bare Ru(0001) vs. a-SiO2 (4.1 OH/nm²), initial uptake of tricarbonyl(trimethylenemethane)ruthenium after the inhibitor trimethoxy(propyl)silane (100 Pa; a layer with a one-molecule gap in each cell wherever it stays), at 10 Pa precursor; transition-state theory on r²SCAN+rVV10 (no better than guessing on published processes) (remark: this method missed its lab check on sticking probabilities; first steps on ideal surfaces, not a film's selectivity; one patch of a glass that a learned potential made; the limits are for a further step that takes 1 s or no time; the reference surface relaxed to a lower form; the slab has a lower form; this approach missed its lab check on selectivity; uptake on Ru(0001) may be too high); lower estimate of log10 of the relative uptake rate, Ru(0001) vs. SiO2, at T = 250 °C: 7.3; lower estimate of log10 of the relative uptake rate, Ru(0001) vs. SiO2, at T = 350 °C: 7.0; log10(uptake rate on Ru(0001) / uptake rate on SiO2) at 250 °C, upper limit: 8.8; log10(uptake rate on Ru(0001) / uptake rate on SiO2) at 350 °C, upper limit: 10.3